Calculated properties

When Mg on Cu's site in Cu3PSe4 (Pmn21) (site 2a at 0 0.15 0, in the growth that favours it most) is calculated with r2SCAN with HSE06 band edges (remark: further charges may be stable), the formation energy ΔE_f with the Fermi level at the center of the bandgap is 1.05 eV. We ran r2SCAN+rVV10 with HSE06 band edges on gadolinium replacing silver in AgCu2NbSe4 (P-42m) (Δμ at the growth limit of lowest defect ΔH_f) and found that its formation energy ΔE_f with the Fermi level at the center of the bandgap is 3.16 eV. When fluorine replacing selenium in Mg2TeSe (P3m1) (Δμ at the growth limit of lowest defect ΔH_f) is calculated with r2SCAN+rVV10 with HSE06 band edges, the formation energy ΔE_f with the Fermi level at the center of the bandgap is 1.11 eV. We ran r2SCAN with HSE06 band edges on iron replacing zinc in double perovskite Sr2ZnWO6 (P2_1/c) (Δμ at the growth limit of lowest defect ΔH_f) (remark: further charges may be stable; The perfect crystal gains by a distortion that a defect or a carrier set off in another calculation, so it is probably unstable at 0 K, and these numbers are for the undistorted form) and found that its formation energy ΔE_f with the Fermi level at the center of the bandgap is -0.75 eV.